formula & case & functional & remark & axial part (A∥ − A_iso)/2 of the niobium-93 hyperfine tensor [MHz] \\
\hline
monoclinic HfO2 & niobium-on-hafnium substitution complexed with a barium-on-hafnium substitution (NbHf–BaHf), charge -2, spin 1/2, about C1 symmetry, nucleus: Nb with 7 O at 1.92 to 2.38 Å, part of the defect and with the most spin & r2SCAN on HSE06 geometries & transition-metal guests' couplings missed their lab check; the orbital term is left out, and may be large; in a test radical the isotropic part was over 25% off the all-electron value & -89.4 \\